amorphous Ga-Zn oxide (Ga:Zn = 2:1), Ga atom (bonded to 4 O at 1.82 to 1.88 Å) (the higher in coupling of 2 such), defect-free, quenched sample 6 by LAK on r²SCAN geometries (remark: such values missed their lab check; a learned potential made the glass) => ⁷¹Ga quadrupole coupling constant (C_Q) 17.5 MHz
amorphous GaZnO_x (Ga/Zn = 1/1), Ga atom (bonded to 5 O; 3.31 Å from the defect) at interstitial H (charge -1; as a hydroxyl; nearest metals Zn at 2.3 Å, Zn at 2.5 Å, Zn at 2.6 Å, Zn at 2.6 Å and Ga at 2.8 Å) by r2SCAN (remark: such values missed their lab check; a learned potential made the glass; metals trap two of the electrons) => ⁷¹Ga quadrupole coupling constant (C_Q) 10.5 MHz, asymmetry ηQ of the quadrupole coupling tensor 0.42
a-In–Ga–Zn–O with cation ratio In:Ga:Zn = 1:4:1, Ga atom (bonded to 4 O; 3.77 Å from the defect) at an O vacancy holding one H (charge -1; as H on metal; the missing O was bonded to 2 Ga and 1 Zn; nearest metals Zn at 1.6 Å, Ga at 1.7 Å, Ga at 1.9 Å, Ga at 3.2 Å and Ga at 3.2 Å) by r2SCAN (remark: such values missed their lab check; a learned potential made the glass; metals trap two of the electrons, and in HSE06 such forms are almost never as stable as charge +1) => ⁷¹Ga quadrupole coupling constant (C_Q) 19.1 MHz, asymmetry ηQ of the quadrupole coupling tensor 0.41
amorphous InGaO_x (In/Ga = 1/2), Ga atom (bonded to 5 O; 2.98 Å from the defect) at interstitial H (charge +1; as a hydroxyl; nearest metals Ga at 2.4 Å, Ga at 2.5 Å, In at 2.5 Å, Ga at 2.6 Å and In at 2.8 Å) by LAK on r²SCAN geometries (remark: such values missed their lab check; a learned potential made the glass) => ⁷¹Ga quadrupole coupling constant (C_Q) 25.6 MHz
Ga₂O₃ in the amorphous phase, Ga atom (bonded to 4 O; 3.31 Å from the defect) at interstitial H (charge +1; as a hydroxyl; nearest metals Ga at 2.3 Å, Ga at 2.3 Å, Ga at 2.5 Å, Ga at 2.5 Å and Ga at 3.1 Å) by r2SCAN (remark: such values missed their lab check; a learned potential made the glass) => ⁷¹Ga quadrupole coupling constant (C_Q) 14.7 MHz, asymmetry ηQ of the quadrupole coupling tensor 0.65
amorphous InGaO_x (In/Ga = 1/1), Ga atom (bonded to 4 O; 3.31 Å from the defect) at an O vacancy holding two H (charge 0; as two H on metals; the missing O was bonded to 2 In and 2 Ga; nearest metals Ga at 2.2 Å, Ga at 2.2 Å, In at 2.3 Å, In at 2.8 Å and In at 3.4 Å) by HSE06 on r²SCAN geometries (remark: such values missed their lab check; a learned potential made the glass) => ⁷¹Ga quadrupole coupling constant (C_Q) -19.8 MHz
amorphous InGaO_x (In/Ga = 1/5), Ga atom (bonded to 4 O at 1.79 to 1.93 Å), non-defective cell, melt-quench realization 5 by r²SCAN with semicore states (remark: such values missed their lab check; a learned potential made the glass) => ⁷¹Ga quadrupole coupling constant (C_Q) -29.7 MHz
amorphous GaZnO_x (Ga/Zn = 1/5), Ga atom (neighbours O at 1.84, 1.86 and 1.87 Å; H at 1.62 Å; nearest metal Zn at 3.04 Å; 1.62 Å from the defect) at an O vacancy holding one H (charge -1; as H on metal; the missing O was bonded to 2 Ga and 1 Zn; nearest metals Ga at 1.6 Å, Zn at 2.0 Å, Ga at 2.9 Å, Zn at 3.0 Å and Zn at 3.3 Å) by r2SCAN (remark: such values missed their lab check; a learned potential made the glass; metals trap two of the electrons, and in HSE06 such forms are almost never as stable as charge +1; the sign means little, as η is near 1) => ⁷¹Ga quadrupole coupling constant (C_Q) -9.2 MHz, asymmetry ηQ of the quadrupole coupling tensor 0.89